Simulation summary

ScAlCO in R-3m, (01-15) surface; r²SCAN+rVV10; surface formation energy 1.90 J/m^2
CaLa2PtO6 in P21/c, monoclinic, (011)-oriented surface; r²SCAN+rVV10; surface formation energy 1.60 J/m^2
Co3Os4 in R-3m, rhombohedral, (0001)-oriented surface; r2SCAN; surface formation energy 2.25 J/m^2
Gd4O4(BO3)Cl in P21/c, monoclinic, (10-2)-oriented surface; r2SCAN; surface formation energy 0.73 J/m^2
calcium ferrite (CaFe2O4), (410)-oriented surface; r²SCAN+U+rVV10; surface formation energy 1.50 J/m^2
TeSe in P3121, trigonal, (10-12)-oriented surface; r²SCAN+rVV10; surface formation energy 0.30 J/m^2
Li2HgSiSe4 in I-42m, tetragonal, (001)-oriented surface; r²SCAN+rVV10; surface formation energy 0.49 J/m^2
orthorhombic BaGe2, (100)-oriented surface; r2SCAN; surface formation energy 0.51 J/m^2
Ba2MnRuO6 in C2/m, monoclinic, (11-1)-oriented surface; r2SCAN; surface formation energy 0.91 J/m^2
GeC6As2H18Cl4 in P21/c, monoclinic, (001)-oriented surface; r²SCAN+rVV10; surface formation energy 0.12 J/m^2
SrPt7(SO4)8 in P-1, triclinic, (011)-oriented surface; r2SCAN (remark: perhaps lowered by a distortion); surface formation energy 0.59 J/m^2
ScIrGe in Pnma, (101) surface; r2SCAN; surface formation energy 1.60 J/m^2